DFT results

CsTaOI3Br (P1); RS-DDH+SOC; calculated E_gap: 2.04 eV